DFT results

[r2SCAN+D3(BJ)-ATM] Pt4SSe7 (P3m1), neutral H interstitial, 36-atom cell: density of states within about 0.4 eV of the Fermi energy = 0.161 states/eV per atom
[r2SCAN+SOC] Ti3Ta3C4Si2 (No. 164): density of states within about 0.4 eV of the Fermi energy = 0.328 states/eV per atom
[DFT (PBEsol)] Ir2Ni3Cu3Al8 (No. 99): density of states within about 0.4 eV of the Fermi energy = 0.339 states/eV per atom
[DFT (PBEsol)] hexagonal ZrO: density of states within about 0.4 eV of the Fermi energy = 0.112 states/eV per atom